Calculations on TaNb5 in Cmmm, No. 65 with r2SCAN yield a reflectance at a wavelength of 450 nm of 55 %, a reflectance at a wavelength of 550 nm of 51 %, a reflectance at a wavelength of 633 nm of 51 % and a reflectance at a wavelength of 650 nm of 53 %. With r2SCAN+U, we obtain for CuNi2(PO4)2 in P-1, No. 2 an elastic constant C44 of 60.8 GPa, an elastic constant C55 of 44.9 GPa, an elastic constant C66 of 49.1 GPa, an elastic constant C14 of -19.1 GPa, an elastic constant C15 of 24.6 GPa and an elastic constant C16 of 4.9 GPa. Calculations on ScPd2Si in Cmcm, No. 63 with r2SCAN yield an elastic constant C11 of 182 GPa, an elastic constant C12 of 141 GPa, an elastic constant C13 of 120 GPa, an elastic constant C22 of 223 GPa, an elastic constant C23 of 70.4 GPa and an elastic constant C33 of 300 GPa. With r2SCAN+rVV10, we obtain for 121Sb Mössbauer spectroscopy of Rb2USb2Se6 in C2/m, No. 12 a chemical isomer shift of antimony with respect to InSb of -8.13 mm/s, a quadrupolar coupling constant at the Sb nucleus of 1.44 mm/s, an electric field gradient Vzz at Sb of -3.29 ×10²¹ V/m² and a quadrupole asymmetry parameter for antimony of 0.32. With r2SCAN+U, we obtain for Na2UF6 in P-3, No. 147 a spacing of the two lowest conduction bands in the spin channel of the CBM of 0.00 eV, a hole density-of-states effective mass of 40 m₀, a NV (300 K) of 6.2e+21 cm^-3 and an energy offset ΔE to the next same-spin valence band of 0.06 eV. With r2SCAN+U shifted to the HSE06 gap, we obtain for SrCaV(PO4)2 in P-1, No. 2 a threshold energy for direct absorption of 1 per micrometer of 5.09 eV, a computed optical absorption onset relative to Eg of 1.13 eV, a threshold energy for direct absorption of 10 per micrometer of 7.89 eV, an absorption coefficient at 589 nm from direct transitions of 0.00 per μm and an ideal solar conversion efficiency of a 0.5 micron thick PV cell without phonon-assisted absorption of 0.0 %. Calculations on TiNiRhGe in I-4m2, No. 119 with r2SCAN yield a B0 of 200 GPa. Calculations on CdNpTiO6 in P-31c with r2SCAN yield a volume of 13.0 Å3/atom. With r2SCAN+rVV10 shifted to the HSE06 gap, we obtain for C24H34N4O6 in P-1, No. 2 a threshold energy for direct absorption of 1 per micrometer of 4.38 eV, a computed optical absorption onset relative to Eg of 0.01 eV, a threshold energy for direct absorption of 10 per micrometer of 4.50 eV, an absorption coefficient at 589 nm from direct transitions of 0.00 per μm and an ideal solar conversion efficiency of a 0.5 micron thick PV cell without phonon-assisted absorption of 0.0 %. Calculations on Sr2Rh4InBi3 in P-4m2, No. 115 with r2SCAN yield a computed E_gap of 0.00 eV. With HSE06, we obtain for KPbInF6 in Imma, No. 74 a computed minimum direct energy gap of 5.14 eV, a bandgap calculated with spin–orbit coupling (SOC) of 4.88 eV and a computed direct gap Eg,dir with spin-orbit coupling included of 4.91 eV. With r2SCAN, we obtain for Cs2ZrMo3O12 in C2/c, No. 15 a formation energy per atom of -2.48 eV per atom. Calculations on Sc2NiSn6 in Cmmm, No. 65 with r2SCAN yield a ⟨V_Bader⟩(Sc) of 13.1 Å³, a ⟨V_Bader⟩(Ni) of 14.8 Å³ and a ⟨V_Bader⟩(Sn) of 26.8 Å³. With r2SCAN, we obtain for Ni5Pt2Ga2 in C2/m, No. 12 a computed E_gap of 0.00 eV. Calculations on Mg2ZrIn3 in Cmmm, No. 65 with r2SCAN yield an electric field gradient Vzz at Mg of -0.59 ×10²¹ V/m², a quadrupole asymmetry parameter for magnesium of 0.79, an abs(CQ) for Mg of 2.85 MHz, a highest NQR transition frequency for Mg of 0.780 MHz, an electric field gradient Vzz at Zr of -2.27 ×10²¹ V/m² and a quadrupole asymmetry parameter for zirconium of 0.62. With r2SCAN+rVV10, we obtain for C8H18N2S in P-1, No. 2 an effective mass mn* for electrons 7° away from the a axis of 4.5 m₀, a conduction-band effective mass at 8° from the normal to the (001) plane of 14 m₀ and a me* at 6° from b of 26 m₀.